gaseous GeH3(SMe)⁻, doublet, anion of: (methanethiolato)germane by ωB97X-D3(BJ) (remark: the ion is at best metastable) => shortest Ge–H bond length (central atom to ligand) 1.571 Å, max. central atom-ligand distance d(Ge-H) 1.637 Å, germanium–sulfur distance 2.573 Å, smallest hydrogen–germanium–hydrogen angle 99 °, largest hydrogen–germanium–hydrogen bond angle 103 °, smallest hydrogen–germanium–sulfur angle 93 °